DFT results

With r2SCAN, we obtain for AlNi6Mn (Fm-3m, no. 225) a mass density of 8.16 g/cm^3, an E_hull (compound itself excluded from the hull) of 17 meV per atom, a cohesive energy Ec of 4.64 eV atom⁻¹ and a total density of states (TDOS) at EF of 0.54 per eV per atom.

With r²SCAN+rVV10, we obtain for Cu2BaTe2 (Pnma, no. 62) a mass density of 6.78 g/cm^3, an E_hull (compound itself excluded from the hull) of 18 meV per atom and a cohesive energy Ec of 3.95 eV atom⁻¹.

Calculations on ZrIr2Si (Pnma, no. 62) with r2SCAN yield a mass density of 13.45 g/cm^3, an E_hull (compound itself excluded from the hull) of 45 meV per atom, a cohesive energy Ec of 7.13 eV atom⁻¹ and a total density of states (TDOS) at EF of 0.54 per eV per atom.

With r²SCAN+rVV10, we obtain for SnLa2Te (R-3m, no. 166) a mass density of 6.21 g/cm^3, an E_hull (compound itself excluded from the hull) of 21 meV per atom, a cohesive energy Ec of 5.03 eV atom⁻¹ and a total density of states (TDOS) at EF of 0.17 per eV per atom.